First-principles data

Within HISS, the (010) surface of CaScNi2Al4 (Amm2) (slab thickness = 4.0 Å) (remark: doubtful: it includes the strain energy of another functional's geometry) is found to have a surface energy per unit area of 1.56 J m⁻².
Within LDA, the (100) surface of CaNi4Sb2 (P42/mnm) (slab thickness = 7.5 Å) (remark: doubtful: it includes the strain energy of another functional's geometry) is found to have a surface energy per unit area of 1.28 J m⁻².
Within r²SCAN+SOC, the (010) surface of ordered InAs0.4Sb0.6 (Cm) (slab thickness = 9.0 Å) (remark: doubtful: it includes the strain energy of another functional's geometry) is found to have a surface energy per unit area of 0.45 J m⁻².
Within PET-OMat-S+D3(BJ) (machine-learned potential), the (010) surface of ordered Mg0.5Cd0.5Se (Cm) (slab thickness = 4.3 Å) is found to have a surface energy per unit area of 0.48 J m⁻².
Within LDA, the (100) surface of CuBiS2 (Fdd2) (slab thickness = 5.7 Å) (remark: doubtful: it includes the strain energy of another functional's geometry) is found to have a surface energy per unit area of 0.57 J m⁻².
Within HSE, the (001) surface of LiInSi2O6 clinopyroxene (slab thickness = 10.1 Å) is found to have a surface energy per unit area of 1.31 J m⁻².
The (100) surface of cobalt phosphoselenide (CoPSe) (Pca21) (slab thickness = 11.0 Å) was studied in GGA-PBEsol, where its surface energy per unit area equals 1.29 J m⁻².
The (110) surface of MgY2Au (P4/mmm) (10.4 Å film) was studied in HSE (remark: doubtful: it includes the strain energy of another functional's geometry), where its surface energy per unit area equals 1.05 J m⁻².
Within optB88-vdW, the (100) surface of LaIrSn3 (I4mm) (slab thickness = 11.9 Å) (remark: doubtful: it includes the strain energy of another functional's geometry) is found to have a surface energy per unit area of 0.70 J m⁻².
Within HSE, the (100) surface of BaMn2Bi2 (I4/mmm) (slab thickness = 4.5 Å) (remark: not the ground state; doubtful: it includes the strain energy of another functional's geometry) is found to have a surface energy per unit area of 0.61 J m⁻².
Within GGA-PBEsol, the (001) surface of ScW (P4/nmm) (22.5 Å film) is found to have a surface energy per unit area of 0.83 J m⁻².
The (101) surface of PdNi2Al3 (P4/mmm) (11.1 Å film) was studied in r²SCAN, where its surface energy per unit area equals 2.14 J m⁻².
Within AM05, the (110) surface of Y3ScIn4 (P4/mmm) (12.9 Å film) (remark: doubtful: it includes the strain energy of another functional's geometry) is found to have a surface energy per unit area of 1.07 J m⁻².
The (110) surface of Ta5WMo4 (P4/mmm) (6.8 Å film) was studied in r²SCAN+D3(BJ), where its surface energy per unit area equals 3.50 J m⁻².
The (10-11) surface of Rh2AgSn4 (R-3m) (slab thickness = 10.9 Å) was studied in HSE (remark: doubtful: it includes the strain energy of another functional's geometry), where its surface energy per unit area equals 0.92 J m⁻².
The (100) surface of MnCo5Ga2 (I4/mmm) (slab thickness = 6.0 Å) was studied in HSE (remark: doubtful: it includes the strain energy of another functional's geometry), where its surface energy per unit area equals 1.47 J m⁻².